Simulation summary

r2SCAN run on orthorhombic SnRhAgS3 (Cmcm) finished: (ρλ)_max (worst transport axis) = 170 ×10⁻¹⁶ Ω m²
r2SCAN+U run on Ba2LaMoO6 (C2/m) finished: bulk elastic modulus = 128 GPa